Relaxed structures from a DFT study of a Si vacancy near the interface of pseudomorphic Si0.5Ge0.5 on Si(001)

They can include metastable forms and reference structures, such as a clean host or a free molecule. Learned potentials proposed many of the starting structures, and made any amorphous part.

A periodic cell (Ge60Si179), relaxed in r2SCAN:
239
Lattice="12.174 0 0 0 12.174 0 0 0 33.1968" pbc="T T T"
Ge 7.907 0.598 0.7
Si 11.587 1.82 0.686
Si 3.041 3.023 0.741
Si 6.672 4.267 0.682
Ge 10.342 5.473 0.682
Ge 1.832 6.672 0.73
Si 5.464 7.966 0.698
Ge 9.117 9.165 0.713
Ge 0.626 10.312 0.711
Si 4.266 11.572 0.734
Ge 0.023 0.022 2.12
Si 3.65 1.208 2.12
Ge 7.248 2.454 2.117
Ge 10.994 3.629 2.11
Si 2.413 4.817 2.122
Ge 6.073 6.111 2.062
Ge 9.783 7.32 2.14
Si 1.226 8.499 2.135
Si 4.891 9.764 2.105
Si 8.48 10.965 2.134
Si 1.861 0.615 3.522
Si 5.443 1.793 3.524
Ge 9.124 3.043 3.528
Si 0.624 4.259 3.529
Ge 4.229 5.477 3.507
Ge 7.896 6.731 3.534
Si 11.633 7.882 3.526
Ge 3.056 9.151 3.516
Si 6.681 10.365 3.517
Ge 10.316 11.559 3.515
Si 6.078 0 4.906
Ge 1.222 2.429 4.948
Ge 4.86 3.62 4.947
Si 0.021 6.067 4.894
Si 3.646 7.307 4.907
Si 7.284 8.565 4.902
Ge 10.99 9.704 4.912
Si 2.465 11.005 4.911
Ge 9.721 1.214 4.996
Ge 8.494 4.874 4.968
Si 7.847 0.619 6.332
Ge 10.39 5.48 6.349
Ge 1.843 6.663 6.314
Ge 5.473 7.906 6.293
Ge 9.119 9.093 6.326
Ge 0.643 10.421 6.337
Si 4.265 11.598 6.283
Si 11.573 1.817 6.377
Si 3.035 3.057 6.367
Si 6.683 4.222 6.356
Ge 3.655 1.217 7.747
Si 7.259 2.417 7.72
Si 10.987 3.628 7.725
Si 2.462 4.852 7.747
Ge 1.204 8.526 7.736
Ge 4.853 9.779 7.703
Ge 8.548 10.991 7.726
Si 0.006 0.041 7.785
Ge 6.081 6.054 7.755
Si 9.718 7.282 7.757
Si 5.481 1.866 9.148
Ge 9.125 3.02 9.077
Si 7.921 6.696 9.123
Si 10.379 11.552 9.141
Si 1.818 0.622 9.161
Ge 0.626 4.24 9.153
Si 4.244 5.445 9.15
Ge 11.526 7.906 9.175
Ge 3.036 9.152 9.177
Ge 6.7 10.37 9.152
Ge 9.735 1.188 10.546
Si 4.832 3.643 10.537
Ge 8.516 4.874 10.517
Si 10.916 9.754 10.549
Si 2.405 10.998 10.532
Ge 6.107 0.064 10.577
Si 1.264 2.42 10.568
Si 0.035 6.079 10.553
Ge 3.659 7.264 10.579
Ge 7.314 8.498 10.564
Ge 10.376 5.497 11.939
Ge 0.588 10.362 11.928
Ge 4.213 11.605 11.95
Si 7.936 0.621 12.005
Ge 11.6 1.813 11.961
Si 3.048 3.053 11.958
Ge 6.668 4.223 11.951
Si 1.818 6.635 11.96
Si 5.49 7.885 11.964
Si 9.128 9.182 11.956
Si 3.646 1.262 13.349
Ge 1.207 8.477 13.333
Ge 4.879 9.725 13.336
Si 7.339 2.428 13.373
Ge 10.97 3.665 13.404
Si 2.431 4.853 13.366
Ge 6.059 6.079 13.406
Ge 9.697 7.339 13.364
Si 8.561 10.979 13.351
Si 12.158 12.155 13.365
Ge 1.815 0.625 14.727
Si 10.367 11.553 14.741
Ge 5.484 1.836 14.764
Si 9.113 3.073 14.767
Si 0.639 4.282 14.773
Si 4.214 5.461 14.788
Si 7.91 6.659 14.783
Ge 11.541 7.941 14.814
Ge 3.05 9.07 14.78
Ge 6.731 10.376 14.757
Ge 9.759 1.225 16.127
Si 6.084 0.005 16.176
Ge 1.227 2.465 16.198
Si 4.868 3.678 16.166
Si 8.521 4.863 16.169
Ge 0.011 6.07 16.222
Si 3.651 7.255 16.199
Ge 7.313 8.489 16.179
Si 10.938 9.789 16.192
Ge 2.408 10.946 16.167
Si 7.923 0.615 17.507
Si 6.688 4.272 17.531
Si 4.256 11.557 17.516
Si 11.564 1.83 17.586
Si 3.094 3.053 17.568
Si 10.312 5.458 17.584
Si 1.858 6.699 17.608
Si 5.461 7.893 17.561
Si 9.139 9.145 17.563
Si 0.572 10.358 17.582
Si 3.682 1.192 18.9
Si 7.29 2.415 18.878
Si 2.454 4.848 18.949
Si 6.089 6.081 18.929
Si 9.739 7.323 18.928
Si 1.231 8.543 18.945
Si 4.877 9.76 18.892
Si 8.498 10.986 18.897
Si 12.168 0.008 18.959
Si 10.925 3.636 18.953
Si 5.593 1.501 20.234
Si 6.589 10.669 20.231
Si 1.868 0.589 20.289
Si 9.066 3.048 20.293
Si 0.602 4.241 20.289
Si 4.309 5.365 20.304
Si 7.877 6.81 20.287
Si 11.573 7.924 20.292
Si 3.092 9.132 20.291
Si 10.302 11.595 20.294
Si 1.163 2.391 21.646
Si 4.921 3.43 21.614
Si 8.476 4.922 21.633
Si 0.003 6.084 21.642
Si 3.697 7.26 21.633
Si 7.259 8.741 21.607
Si 11.006 9.782 21.642
Si 9.492 1.166 21.679
Si 2.671 11.014 21.677
Si 7.544 0.496 23.049
Si 11.442 1.785 22.983
Si 3.034 2.992 22.989
Si 6.673 4.227 22.995
Si 10.329 5.482 22.988
Si 1.847 6.692 22.989
Si 5.503 7.952 22.991
Si 9.138 9.181 22.99
Si 0.724 10.392 22.982
Si 4.623 11.68 23.047
Si 12.169 0.001 24.348
Si 10.932 3.643 24.345
Si 2.448 4.852 24.336
Si 6.086 6.089 24.333
Si 9.726 7.322 24.337
Si 1.238 8.533 24.342
Si 3.684 1.209 24.383
Si 7.27 2.417 24.385
Si 4.903 9.759 24.382
Si 8.484 10.966 24.384
Si 1.825 0.608 25.713
Si 9.125 3.025 25.722
Si 0.607 4.255 25.692
Si 4.261 5.487 25.707
Si 7.912 6.685 25.708
Si 11.564 7.925 25.694
Si 3.047 9.149 25.715
Si 10.342 11.57 25.716
Si 5.462 1.86 25.775
Si 6.708 10.313 25.776
Si 6.085 0 27.091
Si 9.745 1.214 27.09
Si 1.222 2.444 27.07
Si 4.863 3.684 27.11
Si 8.518 4.86 27.076
Si 12.172 6.09 27.055
Si 3.651 7.311 27.068
Si 7.31 8.487 27.11
Si 10.949 9.736 27.074
Si 2.427 10.963 27.079
Si 7.912 0.606 28.448
Si 11.576 1.829 28.441
Si 3.035 3.059 28.449
Si 10.351 5.475 28.428
Si 1.821 6.703 28.428
Si 5.469 7.897 28.447
Si 0.603 10.352 28.436
Si 4.254 11.569 28.444
Si 6.7 4.266 28.457
Si 9.135 9.12 28.453
Si 0.011 0.004 29.803
Si 3.646 1.224 29.802
Si 7.301 2.429 29.812
Si 10.961 3.655 29.801
Si 2.429 4.884 29.805
Si 6.079 6.082 29.817
Si 9.739 7.293 29.805
Si 1.216 8.529 29.795
Si 4.865 9.733 29.792
Si 8.521 10.955 29.807
Si 1.835 0.607 31.176
Si 5.465 1.829 31.171
Si 9.134 3.039 31.161
Si 0.615 4.26 31.165
Si 4.254 5.479 31.18
Si 7.904 6.697 31.168
Si 11.565 7.914 31.154
Si 3.045 9.132 31.16
Si 6.684 10.347 31.156
Si 10.356 11.573 31.155
Si 9.766 1.222 32.525
Si 1.233 2.436 32.538
Si 4.843 3.647 32.546
Si 8.487 4.855 32.513
Si 0.006 6.091 32.5
Si 3.666 7.319 32.53
Si 7.281 8.525 32.521
Si 10.957 9.745 32.504
Si 2.471 10.957 32.534
Si 6.056 12.164 32.519

A periodic cell (Ge60Si179), relaxed in r2SCAN:
239
Lattice="12.174 0 0 0 12.174 0 0 0 33.1968" pbc="T T T"
Ge 7.909 0.597 0.69
Si 11.59 1.82 0.675
Si 3.045 3.024 0.726
Si 6.678 4.266 0.662
Ge 10.345 5.474 0.66
Ge 1.83 6.671 0.708
Si 5.458 7.966 0.678
Ge 9.113 9.163 0.697
Ge 0.624 10.311 0.699
Si 4.265 11.573 0.724
Ge 6.073 6.111 2.046
Ge 0.023 0.022 2.113
Si 3.651 1.21 2.112
Ge 7.25 2.456 2.108
Ge 10.995 3.632 2.099
Si 2.413 4.819 2.109
Ge 9.783 7.318 2.127
Si 1.226 8.496 2.123
Si 4.89 9.762 2.095
Si 8.479 10.962 2.126
Si 1.861 0.616 3.518
Si 5.444 1.794 3.52
Ge 9.125 3.046 3.524
Si 0.625 4.261 3.522
Ge 4.229 5.477 3.499
Ge 7.896 6.731 3.526
Si 11.633 7.88 3.52
Ge 3.055 9.148 3.511
Si 6.68 10.364 3.513
Ge 10.316 11.558 3.511
Si 6.079 0 4.905
Ge 1.221 2.43 4.947
Ge 4.861 3.622 4.948
Si 0.022 6.067 4.894
Si 3.647 7.305 4.907
Si 7.284 8.564 4.901
Ge 10.991 9.702 4.911
Si 2.464 11.004 4.91
Ge 9.723 1.215 4.995
Ge 8.493 4.876 4.969
Si 7.848 0.619 6.335
Ge 1.843 6.661 6.32
Ge 5.474 7.904 6.299
Ge 9.12 9.09 6.33
Ge 0.643 10.418 6.342
Si 4.264 11.598 6.286
Si 11.574 1.819 6.382
Si 3.035 3.059 6.372
Si 6.683 4.223 6.362
Ge 10.391 5.48 6.355
Si 7.263 2.418 7.728
Si 10.99 3.63 7.738
Ge 1.202 8.523 7.749
Ge 4.85 9.778 7.71
Ge 8.548 10.989 7.732
Si 0.006 0.04 7.793
Ge 3.656 1.218 7.753
Si 2.462 4.852 7.76
Ge 6.082 6.054 7.769
Si 9.719 7.281 7.77
Ge 9.129 3.019 9.094
Si 7.924 6.692 9.143
Si 1.819 0.623 9.171
Si 5.484 1.867 9.157
Ge 0.628 4.242 9.174
Si 4.242 5.448 9.169
Ge 11.526 7.903 9.197
Ge 3.033 9.153 9.193
Ge 6.698 10.368 9.16
Si 10.38 11.549 9.151
Ge 8.523 4.87 10.544
Ge 6.108 0.063 10.586
Ge 9.738 1.183 10.564
Si 1.266 2.417 10.589
Si 4.838 3.644 10.552
Si 0.035 6.079 10.587
Ge 3.653 7.268 10.605
Ge 7.31 8.497 10.58
Si 10.914 9.755 10.57
Si 2.401 11.001 10.55
Si 7.935 0.619 12.021
Ge 11.605 1.801 11.988
Si 3.056 3.05 11.976
Ge 6.671 4.222 11.976
Ge 10.382 5.483 11.983
Si 1.813 6.647 12.003
Si 5.488 7.885 11.989
Si 9.122 9.183 11.975
Ge 0.584 10.371 11.955
Ge 4.215 11.606 11.964
Si 3.652 1.259 13.372
Si 7.336 2.42 13.397
Ge 10.977 3.636 13.449
Si 2.439 4.848 13.388
Ge 6.059 6.079 13.437
Ge 9.69 7.342 13.386
Ge 1.202 8.504 13.38
Ge 4.884 9.732 13.358
Si 8.555 10.982 13.374
Si 12.158 12.154 13.415
Ge 1.836 0.616 14.767
Ge 5.487 1.825 14.798
Si 9.102 3.053 14.806
Si 0.665 4.252 14.804
Si 4.217 5.447 14.824
Si 7.907 6.67 14.818
Ge 11.514 7.971 14.847
Ge 3.063 9.091 14.821
Ge 6.729 10.387 14.79
Si 10.347 11.56 14.783
Si 6.085 0.005 16.231
Ge 9.721 1.209 16.201
Si 4.875 3.659 16.208
Si 8.519 4.862 16.185
Ge 0.011 6.07 16.19
Si 3.653 7.255 16.215
Ge 7.308 8.508 16.219
Ge 2.446 10.964 16.24
Ge 1.28 2.444 16.261
Si 10.886 9.809 16.256
Si 7.877 0.606 17.623
Si 11.57 1.833 17.592
Si 6.696 4.268 17.559
Si 10.325 5.482 17.558
Si 1.844 6.675 17.582
Si 5.455 7.895 17.587
Si 0.567 10.356 17.586
Si 4.301 11.567 17.633
Si 3.166 2.997 17.678
Si 9.068 9.201 17.674
Si 12.169 0.008 18.949
Si 10.98 3.683 18.917
Si 2.47 4.853 18.946
Si 6.09 6.081 18.927
Si 9.723 7.318 18.925
Si 1.176 8.497 18.908
Si 7.322 2.462 18.957
Si 4.844 9.712 18.967
Si 3.832 1.168 19.112
Si 8.351 11.01 19.108
Si 1.861 0.59 20.297
Si 9.168 3.095 20.263
Si 0.63 4.26 20.283
Si 4.286 5.463 20.294
Si 7.899 6.714 20.277
Si 11.545 7.906 20.286
Si 2.99 9.086 20.259
Si 10.31 11.594 20.303
Si 5.754 1.743 20.565
Si 6.429 10.427 20.558
Si 9.717 1.27 21.629
Si 1.23 2.425 21.634
Si 8.521 4.898 21.642
Si 0.003 6.084 21.639
Si 3.652 7.286 21.642
Si 10.939 9.748 21.63
Si 2.448 10.912 21.625
Si 4.919 3.65 21.662
Si 7.26 8.522 21.656
Si 7.692 0.774 22.721
Si 4.473 11.404 22.723
Si 11.562 1.843 22.99
Si 3.077 3.013 22.98
Si 6.706 4.311 23.026
Si 10.346 5.502 22.997
Si 1.83 6.674 22.998
Si 5.47 7.869 23.022
Si 9.096 9.162 22.981
Si 0.606 10.335 22.988
Si 3.782 1.106 24.174
Si 8.387 11.071 24.173
Si 12.17 0.001 24.324
Si 7.307 2.455 24.317
Si 10.963 3.669 24.349
Si 2.45 4.84 24.347
Si 9.725 7.335 24.347
Si 1.208 8.509 24.346
Si 4.866 9.722 24.315
Si 6.086 6.09 24.395
Si 1.899 0.577 25.602
Si 10.269 11.602 25.606
Si 5.484 1.808 25.657
Si 9.137 3.045 25.692
Si 0.619 4.261 25.705
Si 4.255 5.463 25.722
Si 7.919 6.71 25.723
Si 11.553 7.92 25.706
Si 3.036 9.129 25.686
Si 6.688 10.366 25.658
Si 6.085 0 27.041
Si 9.735 1.216 27.044
Si 1.262 2.406 27.006
Si 4.868 3.622 27.049
Si 7.305 8.55 27.048
Si 10.909 9.775 27.01
Si 2.438 10.961 27.034
Si 8.521 4.865 27.061
Si 12.172 6.091 27.065
Si 3.648 7.306 27.055
Si 7.907 0.607 28.411
Si 11.594 1.809 28.381
Si 3.046 3.034 28.414
Si 6.693 4.245 28.415
Si 10.35 5.471 28.423
Si 1.823 6.707 28.423
Si 5.477 7.919 28.405
Si 9.123 9.145 28.418
Si 0.586 10.372 28.375
Si 4.259 11.568 28.407
Si 0.011 0.004 29.774
Si 3.651 1.213 29.781
Si 7.302 2.424 29.787
Si 10.976 3.635 29.763
Si 2.44 4.871 29.774
Si 6.079 6.082 29.765
Si 9.729 7.306 29.774
Si 1.201 8.548 29.759
Si 4.864 9.739 29.767
Si 8.517 10.966 29.786
Si 9.143 3.03 31.132
Si 0.622 4.25 31.137
Si 4.261 5.481 31.148
Si 7.897 6.695 31.136
Si 11.558 7.923 31.126
Si 3.036 9.141 31.131
Si 6.681 10.351 31.138
Si 10.356 11.576 31.134
Si 1.835 0.604 31.155
Si 5.467 1.826 31.153
Si 9.769 1.221 32.51
Si 1.237 2.434 32.522
Si 4.848 3.65 32.524
Si 8.493 4.853 32.483
Si 0.006 6.091 32.469
Si 3.66 7.321 32.5
Si 7.275 8.522 32.499
Si 10.953 9.748 32.487
Si 2.469 10.958 32.52
Si 6.056 12.165 32.508

A periodic cell (Ge60Si179), relaxed in r2SCAN:
239
Lattice="12.174 0 0 0 12.174 0 0 0 33.1968" pbc="T T T"
Ge 7.902 0.593 0.686
Si 11.583 1.825 0.662
Si 3.035 3.025 0.73
Si 6.663 4.264 0.67
Ge 10.336 5.471 0.657
Ge 1.825 6.672 0.713
Si 5.456 7.961 0.688
Ge 9.104 9.154 0.688
Ge 0.616 10.312 0.695
Si 4.258 11.571 0.727
Ge 0.016 0.026 2.105
Si 3.643 1.209 2.114
Ge 7.241 2.45 2.107
Ge 10.985 3.629 2.095
Si 2.404 4.818 2.114
Ge 6.066 6.107 2.056
Ge 9.776 7.315 2.125
Si 1.218 8.499 2.123
Si 4.883 9.761 2.098
Si 8.47 10.956 2.119
Si 1.852 0.615 3.517
Si 5.436 1.792 3.521
Ge 9.117 3.042 3.522
Si 0.614 4.258 3.522
Ge 4.22 5.476 3.505
Ge 7.891 6.729 3.529
Si 11.625 7.88 3.518
Ge 3.046 9.149 3.512
Si 6.674 10.362 3.513
Ge 10.309 11.556 3.503
Ge 1.211 2.427 4.948
Ge 4.852 3.619 4.95
Si 0.012 6.065 4.893
Si 3.637 7.305 4.908
Si 7.278 8.563 4.902
Ge 10.983 9.703 4.909
Si 2.455 11.004 4.91
Si 6.071 12.171 4.906
Ge 9.714 1.21 4.992
Ge 8.488 4.872 4.969
Si 7.841 0.616 6.336
Ge 1.833 6.66 6.32
Ge 5.465 7.904 6.298
Ge 9.113 9.092 6.331
Ge 0.634 10.418 6.342
Si 4.256 11.597 6.286
Si 11.563 1.814 6.382
Si 3.025 3.055 6.372
Si 6.677 4.22 6.362
Ge 10.383 5.477 6.356
Si 7.254 2.415 7.728
Si 10.98 3.625 7.737
Ge 1.192 8.523 7.747
Ge 4.843 9.777 7.711
Ge 8.541 10.989 7.736
Si 12.17 0.037 7.796
Ge 3.647 1.216 7.755
Si 2.452 4.85 7.758
Ge 6.074 6.052 7.764
Si 9.711 7.28 7.768
Ge 9.119 3.015 9.095
Si 7.914 6.692 9.139
Si 1.809 0.621 9.174
Si 5.476 1.864 9.158
Ge 0.617 4.24 9.172
Si 4.236 5.443 9.162
Ge 11.517 7.902 9.196
Ge 3.024 9.152 9.191
Ge 6.691 10.366 9.163
Si 10.371 11.548 9.161
Ge 8.508 4.87 10.538
Ge 6.101 0.061 10.589
Ge 9.732 1.186 10.573
Si 1.256 2.418 10.59
Si 4.827 3.641 10.551
Si 0.024 6.077 10.583
Ge 3.65 7.263 10.594
Ge 7.305 8.495 10.582
Si 10.904 9.75 10.576
Si 2.393 10.999 10.551
Si 7.928 0.616 12.027
Ge 11.598 1.813 11.999
Si 3.045 3.05 11.977
Ge 6.658 4.219 11.975
Ge 10.363 5.49 11.974
Si 1.814 6.638 11.987
Si 5.481 7.881 11.984
Si 9.113 9.175 11.986
Ge 0.576 10.368 11.956
Ge 4.207 11.603 11.966
Si 3.641 1.257 13.371
Si 7.325 2.42 13.398
Si 2.431 4.849 13.388
Ge 6.045 6.076 13.432
Ge 9.674 7.331 13.403
Ge 1.21 8.487 13.359
Ge 4.877 9.726 13.355
Si 8.55 10.977 13.382
Si 12.15 12.155 13.412
Ge 10.96 3.663 13.45
Ge 1.824 0.617 14.767
Ge 5.473 1.826 14.797
Si 9.091 3.059 14.805
Si 0.646 4.286 14.805
Si 4.207 5.451 14.826
Si 7.882 6.65 14.833
Ge 11.536 7.949 14.827
Ge 3.056 9.08 14.813
Ge 6.721 10.375 14.791
Si 10.348 11.556 14.788
Ge 9.71 1.215 16.192
Ge 1.223 2.462 16.226
Si 4.854 3.66 16.206
Si 8.486 4.838 16.213
Ge 0.025 6.094 16.24
Si 3.65 7.258 16.225
Ge 7.296 8.495 16.224
Si 10.942 9.785 16.22
Ge 2.442 10.953 16.226
Si 6.068 12.172 16.22
Si 7.869 0.59 17.599
Si 11.549 1.83 17.599
Si 3.08 3.048 17.616
Si 6.662 4.212 17.607
Si 10.315 5.456 17.564
Si 5.439 7.895 17.611
Si 9.143 9.138 17.593
Si 0.587 10.36 17.605
Si 4.28 11.567 17.616
Si 1.863 6.749 17.652
Si 10.912 3.649 18.937
Si 6.082 6.065 18.945
Si 9.763 7.298 18.921
Si 12.162 0.006 18.956
Si 3.653 1.206 18.989
Si 7.229 2.356 19.02
Si 2.437 4.879 18.958
Si 1.264 8.605 19.03
Si 4.863 9.739 18.986
Si 8.505 10.953 18.953
Si 1.804 0.635 20.332
Si 9.094 3.014 20.301
Si 0.568 4.292 20.274
Si 4.261 5.473 20.318
Si 7.941 6.659 20.269
Si 11.578 7.926 20.3
Si 6.704 10.307 20.337
Si 10.333 11.567 20.295
Si 5.422 1.661 20.476
Si 3.083 9.297 20.469
Si 1.155 2.48 21.628
Si 7.354 8.466 21.632
Si 10.966 9.753 21.643
Si 9.705 1.197 21.652
Si 4.841 3.618 21.675
Si 8.514 4.848 21.651
Si 12.17 6.102 21.655
Si 3.67 7.336 21.665
Si 2.518 11.221 21.92
Si 5.99 11.9 21.923
Si 7.898 0.554 23.027
Si 11.528 1.825 23.008
Si 2.983 3.031 22.996
Si 6.682 4.245 23.005
Si 10.341 5.474 23.002
Si 1.831 6.709 23.001
Si 5.523 7.921 22.995
Si 9.153 9.125 23.011
Si 0.605 10.396 23.018
Si 3.486 1.007 24.082
Si 5.025 9.952 24.076
Si 7.265 2.396 24.348
Si 1.242 8.558 24.343
Si 12.119 0.009 24.387
Si 10.925 3.648 24.364
Si 2.411 4.872 24.36
Si 6.097 6.082 24.362
Si 9.759 7.303 24.364
Si 8.562 10.942 24.392
Si 5.356 1.696 25.539
Si 3.151 9.261 25.533
Si 1.801 0.616 25.677
Si 9.093 3.025 25.714
Si 0.584 4.269 25.715
Si 4.254 5.475 25.694
Si 7.925 6.687 25.716
Si 11.591 7.928 25.714
Si 6.704 10.339 25.679
Si 10.341 11.564 25.762
Si 4.828 3.572 26.974
Si 3.678 7.38 26.967
Si 2.447 10.965 27.015
Si 6.06 12.165 27.019
Si 9.717 1.22 27.093
Si 1.208 2.443 27.055
Si 8.511 4.853 27.074
Si 12.17 6.1 27.075
Si 7.3 8.514 27.056
Si 10.964 9.734 27.091
Si 7.872 0.609 28.413
Si 11.563 1.826 28.427
Si 3.038 3.04 28.406
Si 6.655 4.211 28.377
Si 10.34 5.476 28.432
Si 1.853 6.743 28.375
Si 5.467 7.91 28.4
Si 9.118 9.132 28.428
Si 0.636 10.349 28.409
Si 4.252 11.564 28.404
Si 2.451 4.897 29.746
Si 6.054 6.056 29.744
Si 0.016 -0.001 29.777
Si 3.644 1.214 29.775
Si 7.279 2.424 29.787
Si 10.958 3.652 29.79
Si 9.716 7.3 29.787
Si 1.224 8.532 29.778
Si 4.86 9.734 29.764
Si 8.5 10.963 29.78
Si 9.12 3.035 31.138
Si 0.629 4.27 31.124
Si 7.875 6.678 31.125
Si 11.557 7.918 31.126
Si 3.048 9.133 31.147
Si 6.672 10.345 31.138
Si 10.348 11.572 31.123
Si 1.834 0.607 31.157
Si 5.452 1.825 31.157
Si 4.253 5.478 31.15
Si 9.759 1.219 32.502
Si 1.236 2.445 32.513
Si 4.836 3.647 32.528
Si 8.473 4.851 32.49
Si 0.002 6.093 32.473
Si 3.663 7.316 32.512
Si 7.262 8.51 32.492
Si 10.946 9.746 32.481
Si 2.466 10.958 32.521
Si 6.047 12.161 32.507
